DFT results

BH2Cl* dissociation to BHCl* + H* at the (111) surface of molybdenum; r2SCAN+rVV10//rev-vdW-DF2 (remark: the same calculation in rev-vdW-DF2 missed its lab check; the barrier may be far too high, as the path may not begin at the reactant's lowest pose; a reactant or product has no intact minimum; further bonds break past the saddle); activation barrier from the adsorbed reactant: 0.38 eV; energy of the transition state relative to the gas-phase reactant: -2.42 eV
CH2NH2* dissociation to CH2NH* + H* at the (111) surface of iridium; rev-vdW-DF2 (remark: this method missed its lab check); activation barrier from the adsorbed reactant: 1.26 eV
RhCl2* dissociation to RhCl* + Cl* at the (211) surface of rhodium; RPBE//rev-vdW-DF2; activation barrier from the adsorbed reactant: 0.11 eV
the reaction NHNH* → 2 NH* on Ru(10-15); RPBE//rev-vdW-DF2; activation barrier from the adsorbed reactant: 0.66 eV; energy of the transition state relative to the gas-phase reactant: -1.43 eV
SiHI2_ads → SiI2_ads + H_ads on silicon-terminated TiSi2(111) with the C54 structure; rev-vdW-DF2 (remark: this method missed its lab check); activation barrier from the adsorbed reactant: 0.31 eV
MoO2Br(a) → MoO2(a) + Br(a) on the Si-terminated (112) face of the tetragonal polymorph of MoSi2; r2SCAN+rVV10//rev-vdW-DF2 (remark: the same calculation in rev-vdW-DF2 missed its lab check; the surface itself rearranges); activation barrier from the adsorbed reactant: 0.23 eV
the reaction Mo(NH3)Cl4* → Mo(NH2)Cl4* + H* on Mo/N-terminated β-Mo2N(001); rev-vdW-DF2 (remark: this method missed its lab check); activation barrier from the adsorbed reactant: 1.28 eV
reaction Al(EtCp)I* → Al(EtCp)* + I* on Al/Co-terminated CoAl(110); rev-vdW-DF2 (remark: this method missed its lab check; an earlier saddle may be higher); activation barrier from the adsorbed reactant: 0.49 eV
reaction Al(N(CH3)2)2* → Al(N(CH3)2)* + N(CH3)2* on Al-terminated Al3Ta(110); optB88-vdW//rev-vdW-DF2 (remark: the same calculation in rev-vdW-DF2 missed its lab check); activation barrier from the adsorbed reactant: 1.02 eV
Rh(C2H5)F(a) → RhF(a) + C2H5(a), RhAl(110), Al/Rh termination; RPBE//rev-vdW-DF2 (remark: further bonds break past the saddle); activation barrier from the adsorbed reactant: 0.85 eV